Formula; Space group; Case; Method; Remark; Result; experiment
Au; Fm-3m; -; DFT (PBEsol); doubtful; bulk modulus 178 GPa; bulk modulus = 180 GPa (fcc)
SnVTe₄; P2/m; -; DFT (r2SCAN); -; "density of states within about 0.4 eV of the Fermi level 0.554 states/eV per atom; largest spin moment on one atom 1.619 μB"; -
Al₃In₅P₇As; Cm; +3% isotropic strain within the (001) plane; WC; -; calculated smallest direct gap 0.973 eV; -
Au3CuSn4; C2/m; -1% biaxial strain in the (001) plane; optB88-vdW; -; "density of states within about 0.2 eV of the Fermi level 0.355 states/eV per atom; energy relative to the unstrained cell 1.221 meV/atom; mean in-plane stress, positive in tension -0.898 GPa"; -